Crystal; Space group; Functional; Remark; Formation energy [eV/atom]
OsTlO3; R-3; GGA-PBEsol; -; -0.93
TaPt2; Immm; r²SCAN; -; -0.80
Ta3Nb3S8; Pm; LDA; doubtful: it includes the strain energy of another functional's geometry; -1.27
Ti2Co3NiSi3Ge; P1; PET-OMat-S (machine-learned potential); -; -0.53